Computed values

HISS gives ThOHCl (R-3m) a calculated bandgap of 6.0 eV.
DFT-r2SCAN gives Ca4BiSb3O14 (C2/m) a calculated bandgap of 1.7 eV.
DFT-HSE06 predicts that the (110) surface of MgLaCuZn (F-43m) (9.7 Å film) has a calculated bandgap of 0.0 eV.
DFT-HSE06 gives BaTiS4 (C2/c) a calculated bandgap of 2.3 eV.
PBEsol+DMFT gives BaTiP2 (P4/nmm) a calculated bandgap of 0.0 eV.
DFT-HSE06 predicts that a (110)-oriented Cs2Ga2As2O surface (C2/m) (11.4 Å film) has a calculated bandgap of 1.9 eV.
WC gives a (100)-oriented Li2MgTiO4 surface (I-4m2) (6.0 Å film) a calculated bandgap of 2.0 eV.
DFT-HSE06 predicts that B3PN2 (Cmcm) has a calculated bandgap of 1.5 eV.
BLYP gives Sc3Pd2Al3Si (P-62m) a calculated bandgap of 0.0 eV.
HISS predicts that a (100) film of Sr2In2O5 (about 14 Å thick (on the ordered crystal's own axes), with Pb for the outermost Sr) has a calculated bandgap of 3.6 eV.
DFT-HSE06 predicts that a (010)-oriented ScZr4In surface (Cmmm) (21.2 Å film) has a calculated bandgap of 0.0 eV.
DFT (LDA) gives Hf3TiS4Se4 (Cm) (remark: doubtful: the gap is so narrow that the bands may be crossed or inverted) a calculated bandgap of 0.1 eV.
DFT-HSE06 predicts that the (110) surface of SnGe3 (I-42d) (4.2 Å film, hydrogen-capped) has a calculated bandgap of 2.3 eV.
DFT-HSE06 gives Z-phase TaCrN (P4/nmm) a calculated bandgap of 0.0 eV.
r²SCAN+D3(BJ)-ATM gives the (10-11) surface of AlB2-type VB2 (P6/mmm) (15.6 Å film) a calculated bandgap of 0.0 eV. Measurements on bulk VB2 (P6/mmm) find a band gap of 0 eV (a metal, no gap).
HSE03+SOC predicts that a (001)-oriented slab of ZrTaSi (about 7 Å thick (on the ordered crystal's own axes), with Ti for the outermost Zr) has a calculated bandgap of 0.0 eV.
DFT-HSE06 predicts that Mg4Zn2S4TeSe (Cm) has a calculated bandgap of 3.6 eV.
DFT-PBEsol predicts that W2Co3Ni3 (R32) has a calculated bandgap of 0.0 eV.
HSE12 gives a (110)-oriented C54 TiGe2 surface (Fddd) (4.3 Å film) a calculated bandgap of 0.0 eV. In the lab, bulk TiGe2 (Fddd) shows a band gap of 0 eV (metallic, no gap).
DFT-HSE06 gives Be4Zn3CdS2Te6 (Fmm2) a calculated bandgap of 2.3 eV.
WC gives a (010)-oriented slab of BeHg4Te5 (about 9 Å thick (on the ordered crystal's own axes)) a calculated bandgap of 0.9 eV.
DFT-HSE06 predicts that a (110)-oriented TiTaNbRu3 surface (P4mm) (8.6 Å film) has a calculated bandgap of 0.0 eV.
HSE12 gives the (10-10) surface of Mg3RhPt2In3 (P-62m) (6.7 Å film) a calculated bandgap of 0.0 eV.
r²SCAN+D3(BJ)-ATM predicts that La2PdO2 (I4/mmm) has a calculated bandgap of 0.6 eV.